La4RhGa3 (Pmm2) / r²SCAN (remark: metallic, and in good metals electrons carry most of the heat) / Pugh ratio (K/G): 3.06 / longitudinal wave velocity: 3.46 km s⁻¹ / transverse speed of sound: 1.65 km s⁻¹ / average acoustic velocity: 1.86 km s⁻¹ / Debye temperature T_D: 185 K / minimal lattice thermal conductivity (k_min): 0.42 W/(m·K)
tetragonal YZrMn4Ge4 (P4/mmm, no. 123) / r²SCAN (remark: metallic, and in good metals electrons carry most of the heat) / Pugh ratio (K/G): 1.89 / longitudinal wave velocity: 4.87 km s⁻¹ / transverse speed of sound: 2.71 km s⁻¹ / average acoustic velocity: 3.02 km s⁻¹ / Debye temperature T_D: 348 K / minimal lattice thermal conductivity (k_min): 0.86 W/(m·K)
La2CuS4 (P21/c) / r²SCAN / Pugh ratio (K/G): 2.13 / longitudinal wave velocity: 4.59 km s⁻¹ / transverse speed of sound: 2.47 km s⁻¹ / average acoustic velocity: 2.75 km s⁻¹ / Debye temperature T_D: 292 K / minimal lattice thermal conductivity (k_min): 0.67 W/(m·K)
monoclinic (NH4)2PaF7 (P21/c, no. 14) / r2SCAN+rVV10 / Pugh ratio (K/G): 2.76 / longitudinal wave velocity: 3.80 km s⁻¹ / transverse speed of sound: 1.88 km s⁻¹ / average acoustic velocity: 2.11 km s⁻¹ / Debye temperature T_D: 302 K / minimal lattice thermal conductivity (k_min): 0.97 W/(m·K)
L-SbOF (Pnma, no. 62) / r2SCAN+rVV10 / Pugh ratio (K/G): 1.56 / longitudinal wave velocity: 3.41 km s⁻¹ / transverse speed of sound: 2.01 km s⁻¹ / average acoustic velocity: 2.22 km s⁻¹ / Debye temperature T_D: 262 K / minimal lattice thermal conductivity (k_min): 0.65 W/(m·K)
monoclinic Ge2SiSe4 (P21/c, no. 14) / r2SCAN+rVV10 / Pugh ratio (K/G): 1.63 / longitudinal wave velocity: 2.80 km s⁻¹ / transverse speed of sound: 1.63 km s⁻¹ / average acoustic velocity: 1.80 km s⁻¹ / Debye temperature T_D: 182 K / minimal lattice thermal conductivity (k_min): 0.39 W/(m·K)
triclinic Eu2(C2O4)(HPO3)2·4H2O (P-1, no. 2) / r²SCAN / Pugh ratio (K/G): 1.96 / longitudinal wave velocity: 4.67 km s⁻¹ / transverse speed of sound: 2.57 km s⁻¹ / average acoustic velocity: 2.87 km s⁻¹ / Debye temperature T_D: 386 K / minimal lattice thermal conductivity (k_min): 1.1 W/(m·K)
tetragonal Ti5Ni4Ru (P4/mmm, no. 123) / r²SCAN (remark: metallic, and in good metals electrons carry most of the heat) / Pugh ratio (K/G): 3.46 / longitudinal wave velocity: 6.00 km s⁻¹ / transverse speed of sound: 2.74 km s⁻¹ / average acoustic velocity: 3.09 km s⁻¹ / Debye temperature T_D: 385 K / minimal lattice thermal conductivity (k_min): 1.1 W/(m·K)
orthorhombic Mn2Ni3Pt3 (Pmmm, no. 47) / r²SCAN (remark: metallic, and in good metals electrons carry most of the heat) / Pugh ratio (K/G): 2.09 / longitudinal wave velocity: 4.86 km s⁻¹ / transverse speed of sound: 2.63 km s⁻¹ / average acoustic velocity: 2.93 km s⁻¹ / Debye temperature T_D: 369 K / minimal lattice thermal conductivity (k_min): 1.0 W/(m·K)
tetragonal Cu4MnSe4 (I-42m, no. 121) / r²SCAN (remark: metallic, and in good metals electrons carry most of the heat) / Pugh ratio (K/G): 2.62 / longitudinal wave velocity: 4.15 km s⁻¹ / transverse speed of sound: 2.08 km s⁻¹ / average acoustic velocity: 2.34 km s⁻¹ / Debye temperature T_D: 259 K / minimal lattice thermal conductivity (k_min): 0.64 W/(m·K)
La2Pd3AgAl4 (P-4m2) / r²SCAN (remark: metallic, and in good metals electrons carry most of the heat) / Pugh ratio (K/G): 5.03 / longitudinal wave velocity: 4.31 km s⁻¹ / transverse speed of sound: 1.71 km s⁻¹ / average acoustic velocity: 1.94 km s⁻¹ / Debye temperature T_D: 212 K / minimal lattice thermal conductivity (k_min): 0.58 W/(m·K)
rhombohedral GaAl2VO6 (R3, no. 146) / r2SCAN+U / Pugh ratio (K/G): 2.05 / longitudinal wave velocity: 8.98 km s⁻¹ / transverse speed of sound: 4.88 km s⁻¹ / average acoustic velocity: 5.45 km s⁻¹ / Debye temperature T_D: 774 K / minimal lattice thermal conductivity (k_min): 2.4 W/(m·K)